Compound  Symmetry  Functional  Inverse range of the dielectric screening [Å⁻¹]
Na₂Si₂O₅  Ccc2  a fit to the RPA's screening (on r2SCAN's bands)  1.34
SnS  P2₁/m  a fit to the RPA's screening (on r2SCAN's bands)  1.24
RbKTe₂  P6₃/mmc  a fit to the RPA's screening (on r2SCAN's bands)  1.07
Na₅SbS₄I₂  Amm2  a fit to the RPA's screening (on r2SCAN's bands)  1.13
Na2IBr  R-3m  a fit to the RPA's screening (on r2SCAN's bands)  1.15
InAlS₃  Cc  a fit to the RPA's screening (on r2SCAN's bands)  1.24
chalcopyrite-type ZnSiP₂  -  a fit to the RPA's screening (on r2SCAN's bands)  1.28
CaPb₃F₈  Pm-3m  a fit to the RPA's screening (on r2SCAN's bands)  1.31
RbAgSe  Cmcm  a fit to the RPA's screening (on r2SCAN's bands)  1.18
HfOS  P2₁3  a fit to the RPA's screening (on r2SCAN's bands)  1.42
BaH2SI2  Pnma  a fit to the RPA's screening (on r2SCAN's bands)  1.18
NaAsSe₂  Pm  a fit to the RPA's screening (on r2SCAN's bands)  1.13
ZnBr₃Cl  Pmma  a fit to the RPA's screening (on r2SCAN's bands)  1.19
Ba₂AuBi  Fm-3m  a fit to the RPA's screening (on r2SCAN's bands)  1.15
Rb₂TlI₃  P-3m1  a fit to the RPA's screening (on r2SCAN's bands)  1.09
2H-GaAs  -  a fit to the RPA's screening (on r2SCAN's bands)  1.21